Computed values

When VTaO4 in #14 is calculated with PET-OMat-S (machine-learned potential) (remark: without LO-TO splitting), the highest Γ-point phonon frequency is 839 cm⁻¹.

We ran r²SCAN on Sr3MgHf2Zr2Sb8 in #12 and found that its ρ is 6.379 g cm⁻³, its mean NN distance is 3.006 Å, its lattice constant a is 14.72 Å, its lattice constant b is 8.497 Å, its lattice parameter c is 8.956 Å and its β angle of the conventional unit cell is 123.2 degrees.

We ran PET-MAD-S 1.6 (machine-learned potential) on KHgTlTe(110) surface in #216 (8.5 Å thick layer) (remark: doubtful: the cells may differ in a second way, such as a distortion that only some of them made, so their differences needn't come from the stated change) and found that its specific surface energy is 0.20 J/m2.

We ran r²SCAN on the (100) surface of LaAuAl in Imm2 (9.2 Å film) and found that its N(E) within ~0.2 eV of E_F is 0.817 states/eV per atom.